Simulation summary

Within GGA-PBEsol, RhCoZnAl(110) (F$\bar{4}$3m, #216) (6.2 Å slab) is found to have a net moment of 0.2 μB/atom. Within HSE, Te replacing Se in La$_3$BiSe$_2$ (P$\bar{3}$m1, #164) (substituted fraction x = 1/8) is found to have a substitution energy of 0.8 eV. V$_8$Pd (I4/mmm, #139) was studied in r²SCAN, where its density equals 7.089 g/cm³, its mean distance to the nearest neighbour equals 2.547 Å, its lattice constant a equals 8.890 Å, its lattice constant c equals 3.046 Å and its mean distance from V to its 8 nearest neighbours equals 2.584 Å. Within PET-OMAD-S (machine-learned potential), V$_2$Mo$_2$Al$_3$(0001) (R$\bar{3}$m, #166) (12.3 Å slab) is found to have a surface energy of 2.0 J/m2.